Formula  Space group  Method  Result
ScPdZn  Cmcm  r2SCAN meta-GGA  interband part of Im ε(ω) at a photon energy of 0.5 eV 51; interband part of Im ε(ω) at a photon energy of 0.75 eV 37; interband part of Im ε(ω) at a photon energy of 1 eV 31; interband part of Im ε(ω) at a photon energy of 1.25 eV 22; interband part of Im ε(ω) at a photon energy of 1.5 eV 19; interband part of Im ε(ω) at a photon energy of 2 eV 11
Sr2Pd5As2  P4/mmm  r2SCAN meta-GGA  interband part of Im ε(ω) at a photon energy of 3 eV 9.0; interband part of Im ε(ω) at a photon energy of 5 eV 4.8
Sr2Pd3SnAs4  P-4m2  r2SCAN meta-GGA  interband part of Im ε(ω) at a photon energy of 3 eV 11; interband part of Im ε(ω) at a photon energy of 5 eV 7.9
ScNb6Sn6  P6/mmm  r2SCAN meta-GGA  interband part of Im ε(ω) at a photon energy of 3 eV 15; interband part of Im ε(ω) at a photon energy of 5 eV 14
Hf6ON2  P-31m  r2SCAN meta-GGA  interband part of Im ε(ω) at a photon energy of 3 eV 11; interband part of Im ε(ω) at a photon energy of 5 eV 8.6
Zr4AlGe7  I-4m2  r2SCAN meta-GGA  interband part of Im ε(ω) at a photon energy of 0.5 eV 40; interband part of Im ε(ω) at a photon energy of 0.75 eV 31; interband part of Im ε(ω) at a photon energy of 1 eV 36; interband part of Im ε(ω) at a photon energy of 1.25 eV 34; interband part of Im ε(ω) at a photon energy of 1.5 eV 31; interband part of Im ε(ω) at a photon energy of 2 eV 27
Sr2PdAl7  P-4m2  r2SCAN meta-GGA  interband part of Im ε(ω) at a photon energy of 0.5 eV 46; interband part of Im ε(ω) at a photon energy of 0.75 eV 38; interband part of Im ε(ω) at a photon energy of 1 eV 21; interband part of Im ε(ω) at a photon energy of 1.25 eV 19; interband part of Im ε(ω) at a photon energy of 1.5 eV 22; interband part of Im ε(ω) at a photon energy of 2 eV 26
Li3Mg13  Amm2  r2SCAN meta-GGA  interband part of Im ε(ω) at a photon energy of 0.5 eV 53; interband part of Im ε(ω) at a photon energy of 0.75 eV 31; interband part of Im ε(ω) at a photon energy of 1 eV 84; interband part of Im ε(ω) at a photon energy of 1.25 eV 71; interband part of Im ε(ω) at a photon energy of 1.5 eV 34; interband part of Im ε(ω) at a photon energy of 2 eV 12